First-principles data

When Ca3SnHf2O9 (space group P4/mmm) (at 1.5 GPa) is calculated with DFT (PBEsol), the orientationally averaged effective hole mass (harmonic average) is 1.320 m0.

When PbPdSe2O6 (space group C2/c) is calculated with DFT (PBEsol), the orientationally averaged effective hole mass (harmonic average) is 1.423 m0.

We ran rVV10 on C2F6Hg2O6S2 (space group P-1) (at 1.5 GPa) (remark: doubtful) and found that its orientationally averaged effective hole mass (harmonic average) is 4.720 m0.

When CsB3S5 (space group P1) is calculated with optB88-vdW (remark: doubtful), the orientationally averaged effective hole mass (harmonic average) is 2.102 m0.

When H3GaNF3 (space group Aem2) (+1.5% biaxial strain in the (010) plane) is calculated with r2SCAN meta-GGA (remark: doubtful), the orientationally averaged effective hole mass (harmonic average) is 4.646 m0.

When InAu3O6 (space group P-1) is calculated with r2SCAN meta-GGA (remark: doubtful: two programs disagree under PBEsol), the orientationally averaged effective hole mass (harmonic average) is 1.772 m0.

We ran PBEsol+D3 on C5H5BrClN (space group Pca21) (at 0.5 GPa) (remark: doubtful) and found that its orientationally averaged effective hole mass (harmonic average) is 4.378 m0.

When hcp Ar (space group P63/mmc) is calculated with r2SCAN+D3(BJ) (remark: doubtful), the orientationally averaged effective hole mass (harmonic average) is 3.019 m0.

We ran vdW-DF-C09 on HgO (space group P3221) (+0.75% biaxial strain in the (10-10) plane) (remark: doubtful) and found that its orientationally averaged effective hole mass (harmonic average) is 1.098 m0.

When NaSrSb (space group P63/mmc) is calculated with HSE06 hybrid DFT (remark: doubtful: the gap is so narrow that the bands may be inverted), the orientationally averaged effective hole mass (harmonic average) is 0.120 m0.

We ran r2SCAN meta-GGA on KScS2 (space group P63/mmc) and found that its orientationally averaged effective hole mass (harmonic average) is 0.602 m0.

When Ca2BiInS5 (space group Cmc21) (at 2 GPa) is calculated with r2SCAN meta-GGA, the orientationally averaged effective hole mass (harmonic average) is 0.619 m0.